| Crystal | Symmetry | System | Theory | Result |
|---|---|---|---|---|
| L12 NbRu3 | Pm-3m | -2.4% biaxial strain in the (111) plane | optB88-vdW | DOS within ~0.2 eV of EF 1.099 states/eV per atom; ⟨vF⟩ 4.872 10⁵ m/s; strain energy per atom 32.91 meV atom⁻¹; mean in-plane stress (negative in compression) -15.37 GPa |
| VF₂Cl₂ | P2/c | at p = 4.5 GPa | optPBE-vdW | DOS within ~0.2 eV of EF 0.690 states/eV per atom; DOS spin polarization near EF 100 %; maximum local spin moment 1.031 μ_B |